[AM05] Li3AgAu2At6 (P31m) (remark: doubtful: it includes the strain energy of another functional's geometry): formation energy = -0.61 eV/atom
[LDA] ordered Mg₀.₂Zn₀.₈S (I-4, no. 82) (remark: doubtful: it includes the strain energy of another functional's geometry): formation energy = -1.01 eV/atom